{"formula": "corundum (Al2O3)", "case": "La substituting for Al, charge +2, spin 1, about C1 symmetry", "xc": "PBEsol on HSE06 geometries", "summed spin population Σρ(Al) [electrons]": -0.01, "summed spin population Σρ(La) [electrons]": 0.07, "summed spin population Σρ(O) [electrons]": 1.94}